DFT results

Q: What does ωB97M-V//ωB97X-D3(BJ) (ωB97X-V for some structures) give for the gas-phase reaction MoOF4 + cyclo[CH2SiH2CH2SiH2] → MoO(CH2SiH2CH2SiH2F)F3 (second reactant: a molecular model of a carbosilane ring of two Si; surface modeled: a low-k organosilicate) (remark: not checked against measurements)?
A: The activation enthalpy at 298 K relative to the separated reactants on the singlet surface is 83.5 kJ/mol.

Task: estimate the ωB97M-V//ωB97X-D3(BJ) result for the gas-phase dissociation BiH2 → BiH + H (remark: not checked against measurements).
Answer: bond strength (BDE, 0 K) 2.17 eV

Q: What does HISS give for interstitial Cl in amorphous In-Ga-Zn oxide (In:Ga:Zn = 10:1:1) (at a site where it rests at charge -1 as a chloride ion, with Cl bonded to In at 2.48 Å, In at 2.51 Å, Fermi level at the conduction band minimum, against ½Cl2) (remark: a learned potential made the glass; not checked against measurements; one site in one model; includes a lasting rearrangement of the glass)?
A: The E^f (q = -1) is -1.59 eV.

Task: estimate the r2SCAN + a Boltzmann size-effect model result for L12 ScIr3 [Pm-3m, no. 221] (monocrystalline with (110) top facet, current flow in the plane of that facet and normal to [001], zero surface specularity) (remark: not checked against measurements; its bulk resistivity comes from a calculation that missed its lab check).
Answer: ρ_film (5 nm, 295 K) 26.5 micro-ohm cm, ρ_film (10 nm, 295 K) 23.8 micro-ohm cm and ρ_film (20 nm, 295 K) 22.5 micro-ohm cm

Q: What does transition-state theory on rev-vdW-DF2//r2SCAN+rVV10 give for TaCl5 adsorbed on a full inhibitor layer of aniline (bound by aniline → C6H6N* + ½ H2; 2.0 per nm²), less one molecule per cell, on clean (110) facet of W (cell footprint 1.48 nm², gas pressure set to 10 Pa) (remark: not checked against measurements; with estimated vibrations)?
A: The log10 θ_mol,eq (fractional, non-reactive) at 400 °C is 0.0.

Q: What does DFT (r2SCAN) give for a complex of nitrogen replacing oxygen and tantalum replacing hafnium (N_O–Ta_Hf) in HfZrO4 [Pc, no. 7] (orthorhombic (polar), (001) planes occupied alternately by Hf and Zr, defect charge 0, O site with CN = 4, C1 local symmetry)?
A: The N-Ta bond distance at the defect site is 1.978 Å and the total magnetic moment (spin contribution) is 0 Bohr magnetons.

Task: estimate the harmonic transition-state theory on RPBE//rev-vdW-DF2 result for the surface reaction CH3CH2C_ads → CH3CHC_ads + H_ads on NiSi(111), Ni/Si termination.
Answer: log₁₀ of the forward rate constant k_f (s⁻¹) at 200 °C 4.7, log₁₀ of the forward rate constant k_f (s⁻¹) at 300 °C 6.1, log₁₀ of the forward rate constant k_f (s⁻¹) at 400 °C 7.1 and log10 of the reverse rate constant in s⁻¹ at 300 °C, per site at unit coverages 4.3

Q: What does DFT (r2SCAN) give for NiAs-type CuSn [P63/mmc, no. 194] (remark: not checked against measurements)?
A: The G/A (ballistic) across (0001) is 0.805 ×10¹⁵ S/m², the G/A (ballistic) across (10-10) is 0.841 ×10¹⁵ S/m², the G/A (ballistic) across (11-20) is 0.843 ×10¹⁵ S/m², the G/A (ballistic) across (10-11) is 0.813 ×10¹⁵ S/m² and the average Sharvin conductance per unit area over all plane orientations is 0.814 ×10¹⁵ S/m².

Task: estimate the r2SCAN ΔSCF on r2SCAN+rVV10 geometries result for a surface O atom (bonded to H and Si, and to Al of the adsorbate; 0.1 Å above the adsorbate-free surface's top heavy atom) beside intact adsorbed AlMe2(OiPr) on α-cristobalite SiO2(101) with 4.9 Q³ silanols/nm² (adsorption density 0.61 nm⁻²) (remark: its lab check passed, but had no case like this).
Answer: O 1s XPS peak position on a binding-energy scale zeroed at the adsorbate-free surface's vacuum level and calibrated with one measured line 539.93 eV, O 1s chemical shift referenced to the substrate's own O 1s line 1.96 eV, initial-state contribution to the O 1s core-level shift relative to the substrate peak 1.63 eV and final-state (screening) contribution to the O 1s binding energy shift from the substrate line 0.33 eV

Task: estimate the HISS + one-dimensional multiphonon theory with HSE06 coupling result for Os on Zr's site in monoclinic ZrO2 [P21/c] (net spin 1 μB at charge -3 and 0 μB at charge -4, in a metastable form at charge -3) (remark: one charge is never the lowest (negative U); the repulsion is overstated; such values missed their lab check badly, and real capture can be far faster).
Answer: direct multiphonon-emission cross section for conduction-band electron capture at 300 K, q = -3 5.1e-20 cm²

Q: What does B3LYP-D4/C-PCM give for the first intermediate in the aqueous cleavage of the Ge-N bond of Ge(OH)3-NHGe(OH)3 (a cluster model of the oxidised surface of a nitride of Ge) by H2O2 (keeping its O-O bond) (3 further explicit waters, etchant at 1 mol/L, associative path; at this point: adduct)?
A: The interatomic distance r(Ge-N) for the bond to the departing group is 1.849 Å.

Task: estimate the CCSD(T)//ωB97X-D3(BJ) result for the gas-phase ion-pair formation e⁻ + Co(acac) → Co⁺ + acac⁻ + e⁻ (acac: acetylacetonato) (remark: not checked against measurements).
Answer: thermochemical onset at 0 K 8.74 eV

Q: What does rev-vdW-DF2 give for Bi_S defect in a free-standing 1T-HfS2 monolayer (remark: a further charge may be stable)?
A: The equilibrium charge state at midgap is 1 e.

Task: estimate the rev-vdW-DF2 result for surface-bound Al(CH3CH(CH2)CH3)3I on Al3Ta(110) with aluminum termination (remark: this method missed its lab check).
Answer: formation energy taking Al(s), CH4(g), HI(g) and H2(g) as the reference states 4.89 eV

Q: What does DFT (r2SCAN) give for the 96 O atoms in a-InGaZnO4 model prepared by cooling at 270 K/ps (quenched sample no. 8, free of defects) (remark: not checked against measurements; a learned potential made the glass)?
A: The average initial-state O 1s binding energy shift of the 8 atoms bonded to 2 In and 1 Zn, relative to the average over all O atoms is -0.31 eV, the average initial-state O 1s binding energy shift of the 3 atoms bonded to 2 In and 2 Zn, relative to the average over all O atoms is -0.04 eV, the average initial-state O 1s binding energy shift of the 3 atoms bonded to 3 In and 1 Ga, relative to the average over all O atoms is 0.33 eV, the mean O 1s core-level binding-energy shift in the initial-state approximation for the 3 sites bonded to 4 In, with respect to the mean of all O sites is -0.12 eV, the average initial-state O 1s binding energy shift of the 11 atoms bonded to 1 In and 2 Ga, relative to the average over all O atoms is 0.01 eV and the avg. O 1s ΔBE vs. overall mean (initial state, 14 sites bonded to 1 In + 1 Ga + 1 Zn) is -0.25 eV.

Task: estimate the r2SCAN-D4//PBE0-D3(BJ) result for the gas-phase reaction Hf(NEtMe)4 + H2S → Hf(NEtMe)3(SH) + HNEtMe (remark: not checked against measurements; the barrier from the reactants' complex may be much higher).
Answer: Δ‡H (one step, 298 K, from separated reactants) -9.9 kJ/mol